Computed values

## monoclinic HfO2 (P21/c), Ti on Hf's site next to Zr on Hf's site, charge -2, spin 1, about C1 symmetry, nucleus: Ti with 7 O at 2.14 to 2.34 Å, part of the defect and with the most spin
HSE06 results
net spin on the atom (in its Voronoi cell): 1.612 electrons
net s spin on the atom (in its PAW sphere): 0.008 electrons
net p spin on the atom (in its PAW sphere): 0.011 electrons
net d spin on the atom (in its PAW sphere): 1.513 electrons

## (101) surface of α-cristobalite SiO2 with a single-silanol density of 4.9 nm⁻², surface O atom (bonded to Si, and to Ta of the adsorbate; 0.3 Å below the adsorbate-free surface's top heavy atom) beside the adsorbed product of the step O-TaCl4* + NH3 → O-TaCl3(NH2)* + HCl (earlier: TaCl5 binds at O-H and loses Cl as HCl), coverage = 0.61/nm2
r2SCAN ΔSCF on r2SCAN+rVV10 geometries results
remark: its lab check passed, but had no case like this; the product may have lower forms
core-level O 1s binding energy (from the vacuum level of the adsorbate-free surface, calibrated to one measured line): 537.49 eV
core-level O 1s binding-energy shift (relative to the substrate's own line): -0.48 eV
initial-state part of the O 1s shift (relative to the substrate's own line): 0.47 eV
final-state (screening) part of the O 1s shift (relative to the substrate's own line): -0.95 eV